Simulation summary

- AgNi2Sn4 [R-3m]: DFT (PBEsol) theoretical electronic band gap 0.0 eV
- rhombohedral Co4NiCu3 [R-3m]: MS1 theoretical electronic band gap 0.0 eV
- Nd2CN2O2 [P-3m1]: hybrid DFT (HSE06) theoretical electronic band gap 4.6 eV
- orthorhombic AuCu2GeTe4 [Fmm2]: hybrid DFT (HSE06) theoretical electronic band gap 0.0 eV
- monoclinic C7H4Br2O [P2_1/m]: rVV10 theoretical electronic band gap 1.7 eV
- C15H10O2 [P-1], at 1.5 GPa: DFT (LDA) theoretical electronic band gap 1.7 eV
- monoclinic C4H7BrINTe2 [Cc], +1% uniaxial deformation along [001]: hybrid DFT (HSE06) theoretical electronic band gap 2.8 eV
- O1-NiO2 [P-3m1], -0.8% uniaxial deformation along [1-100]: PBEsol0 theoretical electronic band gap 3.5 eV
- monoclinic C18H12N2Se2 [C2]: mBEEF theoretical electronic band gap 3.0 eV
- triclinic Sn2Te3 [P1]: DFT (r2SCAN) theoretical electronic band gap 0.4 eV
- trigonal In3Ag2Co2Sb3 [P3m1], -1.2% uniaxial deformation along [1-100]: DFT (r2SCAN) theoretical electronic band gap 0.0 eV
- orthorhombic Hf2NbSn [Cmcm]: HISS theoretical electronic band gap 0.0 eV
- tetragonal ordered CsZn0.5Cd0.5As [P-4m2]: DFT (LDA) theoretical electronic band gap 0.0 eV
- monoclinic Hf3Zr2N4 [C2/m], (001)-plane biaxial strain: +2.4%, cell clamped out of plane: DFT (PBEsol) theoretical electronic band gap 0.0 eV
- MnN2Se2 [P-3m1], +3% biaxial strain in the (0001) plane: hybrid DFT (HSE06) theoretical electronic band gap 0.2 eV
- monoclinic SeBr3 [Cm], at a pressure of 3 GPa: sX-LDA theoretical electronic band gap 2.0 eV